DFT results

DFT (PBEsol) gives the (110) surface plane of tetragonal Fe₄Co₃PtNi₂ (#99) (4.0 Å film) a nearest-neighbor distance averaged over all atoms of 2.339 Å, a geometric slab thickness excluding atomic radii of 2.155 Å and a minimum nearest-neighbour distance of 2.304 Å.
DFT (r2SCAN) gives the (001) surface plane of orthorhombic Ca₆Pt₅Au (#71) (22.0 Å film) a nearest-neighbor distance averaged over all atoms of 2.963 Å, a geometric slab thickness excluding atomic radii of 19.94 Å and a minimum nearest-neighbour distance of 2.865 Å.